First-principles data

According to DFT (LDA), a neutral vacancy on the Te sublattice (3-fold site) in a sheet of GeSb2Se2Te2 (calculated in a cell of 28 atoms) (remark: doubtful) has an electron affinity of 4.35 eV.
According to PBEsol+D3(BJ), a two-dimensional (2D) nanosheet of As2C2Te (No. 164) (number of layers: 1) has a formation energy of 0.93 eV/atom.
At the PBE+D3(BJ) level, a neutral vacancy on the Ti sublattice in S4Se2Sn2Ti (No. 164) (calculated in a cell of 36 atoms) (remark: doubtful: the moment doesn't fit the electron count, so bands are partly filled on this k-mesh) shows a net spin moment of the cell of 1.157 μB and a largest spin moment on one atom of 0.119 μB.
At the DFT-PBEsol level, a (110)-oriented surface of B2 RuTi (No. 221) (6.5-Å-thick slab) shows a work function of 4.66 eV.
According to PBEsol+D3(BJ), Bi incorporated on the Te sublattice in ordered GaTe0.5Se0.5 (No. 160) (-1.2% biaxial strain in the (0001) plane (indexed on the ordered cell), 25% Bi doping) has a calculated gap between filled and empty levels of 0.000 eV.
At the DFT-PBE level, a (001)-oriented surface of ordered Si0.5Ge0.5 (No. 51) (slab thickness 11.2 Å, H-passivated) shows a calculated band gap of 1.16 eV. Measurements on Si0.5Ge0.5 (alloy, amorphous) find an optical gap of 1.43 eV (film, hydrogenated a-Si,Ge:H, about 50 at.% Ge, magnetron sputtered, Tauc plot).
According to DFT (LDA), a (110)-oriented surface of rock-salt OSr (No. 225) (9.0-Å-thick slab) has a surface energy of 1.43 J/m2.
At the BLYP level, a neutral vacancy on the O sublattice (site 5 of 10) in AlLu4NbO10 (No. 9) (vs. pure elements, 32 atoms/cell) (remark: doubtful: it includes the strain energy of another functional's geometry) shows a formation energy of 6.21 eV.
At the DFT-r2SCAN level, a (010)-oriented surface of AlGaIn2Sb4 (No. 8) (4.5-Å-thick slab) shows a mean distance to the nearest neighbour of 2.664 Å, a distance between the film's outermost nuclei of 3.089 Å and a shortest distance between two atoms of 2.602 Å.
At the AM05 level, Ag incorporated on the Mg sublattice in GeMgO3 ilmenite (1 in every 8 substituted) (remark: doubtful: it includes the strain energy of another functional's geometry) shows a substitution energy of 6.76 eV.
At the PW91 level, a neutral vacancy on the Sb sublattice in ordered AlP0.5Sb0.5 (No. 115) (vs. pure elements, 32 atoms/cell) (remark: doubtful: it includes the strain energy of another functional's geometry) shows a formation energy of 2.43 eV.
According to MS2, a neutral vacancy on the Ni sublattice in BCoNi (No. 69) (24-atom simulation cell, -2.4% equibiaxial strain parallel to (100), a {001} plane of the underlying tetragonal lattice) has a density of states within about 0.4 eV of the Fermi level of 0.626 states/eV per atom, a spin polarisation near the Fermi level of -23.39 %, a net spin moment of the cell of 9.204 μB and a largest spin moment on one atom of 1.177 μB.
At the DFT-r2SCAN level, a (101)-oriented surface of Al3Cu2 (No. 139) (5.4-Å-thick slab) (remark: doubtful: it includes the strain energy of another functional's geometry) shows a surface energy of 1.26 J/m2.
At the DFT-r2SCAN level, neutral interstitial O in HfPRu (No. 157) (calculated in a cell of 27 atoms) shows a largest shift of a host atom of 0.750 Å.
According to DFT-r2SCAN, C substituting for N (site 2 of 3) in HfZrTiN3 (C2) (1 in 15) has a density of states within about 0.4 eV of the Fermi level of 0.373 states/eV per atom.
At the PET-MAD-S 1.6 (machine-learned potential) level, a (10-10)-oriented surface of PbS3Sn2 (No. 164) (14.5-Å-thick slab) shows a surface energy of 0.17 J/m2.
At the DFT-PBEsol level, CuPt-type In0.5Ga0.5As shows a formation energy of -0.23 eV/atom.
According to DFT-PBEsol, MnNaP (No. 129) has a density of states within about 0.4 eV of the Fermi level of 0.612 states/eV per atom, a spin polarisation near the Fermi level of -29.70 % and a largest spin moment on one atom of 1.447 μB. In the lab, it shows an ordered moment of 3.65 μB (PbFCl type, for Mn, extrapolated to 0 K).
At the DFT-PBEsol level, a (11-20)-oriented surface of BiNi2SbY2 (No. 160) (8.9-Å-thick slab) shows a surface energy of 1.35 J/m2.
According to vdW-DF-C09, a (001)-oriented surface of GeNiTi (No. 62) (10.6-Å-thick slab) (remark: doubtful: it includes the strain energy of another functional's geometry) has a surface energy of 2.88 J/m2.
According to HSE06@PBE, a two-dimensional (2D) nanosheet of ordered GaTe0.75S0.25 (remark: doubtful) has an ionization potential of 5.90 eV.
At the CHGNet 0.3.0 (machine-learned potential) level, a (11-20)-oriented surface of CoRh (No. 166) (5.3-Å-thick slab) shows a surface energy of 1.77 J/m2.
At the r2SCAN+rVV10 level, SSeTe2W2 (No. 156) shows a lattice constant a of 3.386 Å and a lattice constant c of 13.57 Å.
According to DFT (LDA), CNNbTa (No. 156) has a density of states within about 0.4 eV of the Fermi level of 0.380 states/eV per atom.
At the MACE-MPA-0 (machine-learned potential) level, S2Se2Tl3V (No. 42) shows a volume of 28.5 Å³/atom.
At the DFT-PBE level, the (11-20) surface of SnSiGe2 (R3m) (8.2 Å film, hydrogen-capped) (remark: doubtful: it includes the strain energy of another functional's geometry) shows a surface energy relative to the bulk and H2 molecules of 0.215 J/m².
According to DFT-r2SCAN, Al8CuPtW2 (No. 123) has a density of states within about 0.4 eV of the Fermi level of 0.166 states/eV per atom.
At the DFT-r2SCAN level, AlAs3Ga2In3N3 (No. 156) (remark: doubtful: it includes the strain energy of another functional's geometry) shows a formation energy of -0.17 eV/atom.
At the SevenNet-0 (machine-learned potential) level, a neutral vacancy on the Sb sublattice in InSb-I (32-site supercell, μ_Sb at the Sb-rich limit) shows a formation energy of 1.43 eV.
At the GLLB-SC level, HfSSe (P2/m) shows a hole mass (harmonic mean over directions) of 0.321 m_e.
According to PET-MAD-S 1.6 (machine-learned potential), neutral interstitial Sn in AuSn2 (No. 225) (24-site supercell, μ_Sn at the Sn-rich limit) has a formation energy of 2.22 eV.
At the DFT-PBE level, a film with its surfaces parallel to the (010) planes of Ga3Sn (around 8 Å in thickness, indices relative to the ordered structure's axes, outermost Sn exchanged for Ge) shows a mean distance to the nearest neighbour of 2.625 Å, a height between the outermost atoms of 5.135 Å and a distance from a replaced site to the nearest atom of the rest of the film of 2.607 Å.